DFT results

| crystal | space group | case | method | largest atomic shift in the host crystal [Å] |
|---|---|---|---|---|
| Cd₆SSe₃Te₂ | No. 8 | Fᵢ⁰, calculated in a cell of 24 atoms | r2SCAN | 0.266 |
| Nb₆S₈Sn | No. 147 | Oᵢ⁰, calculated in a cell of 30 atoms | PBEsol | 0.480 |
| V3Ag2SbS6 | P-62m | neutral Sb-on-Ag antisite, 36-atom cell | r2SCAN | 0.076 |
| S₆Y₅ | No. 12 | Hᵢ⁰, calculated in a cell of 33 atoms | r2SCAN | 0.191 |